First-principles data

[r²SCAN on r²SCAN+rVV10 geometries] W(110), with half a layer of O in threefold hollows (2×1), surface W atom (bonded to 2 O and 10 W, and to Zn of the adsorbate; 1.2 Å below the adsorbate-free surface's top heavy atom) beside the adsorbed product of the step ZnEt2 → ZnEt* + Et*, coverage 0.88 per nm² (remark: the product may have lower forms): W Bader charge (ground state) = 0.61 e, atoms-in-molecules (AIM) charge on W with the core vacancy present and its charge counted = 0.04 e